First-principles data

| compound | space group | method | remark | energy of mixing from Ag2SnTiTe4 and Au2SnTiTe4 in the Fmm2 structure [meV/atom] |
|---|---|---|---|---|
| AgAuSnTiTe₄ | C2 | optB88-vdW | doubtful: it includes the strain energy of another functional's geometry | 0.709 |